Computed values

tetragonal YCu<sub>4</sub>Si<sub>2</sub> (space group P4<sub>2</sub>/mnm, #136), (201) facet by DFT (r2SCAN) => workfunction 4.21 eV
cubic PtSnTe (space group P2<sub>1</sub>3, #198), (100) facet by DFT (r2SCAN) => workfunction 4.60 eV
Er6Ni2Sn (space group Immm), (011) surface, no spin by DFT (r2SCAN) => workfunction 3.30 eV
tetragonal PtAu (space group P4/mmm, #123), (201) facet by DFT (r2SCAN) => workfunction 5.36 eV
D019 Mn<sub>3</sub>Ga (space group P6<sub>3</sub>/mmc, #194), (20-21) facet by DFT (r2SCAN) => workfunction 4.27 eV
orthorhombic TaNiGe (space group Pnma, #62), (210) facet, without spin polarization by DFT (r2SCAN) => workfunction 4.60 eV
hexagonal V<sub>4</sub>SiC<sub>3</sub> (space group P6<sub>3</sub>/mmc, #194), (10-10) facet by DFT (r2SCAN) => workfunction 4.19 eV
CrB-type HfAl (space group Cmcm, #63), (010) facet by DFT (r2SCAN) => workfunction 4.67 eV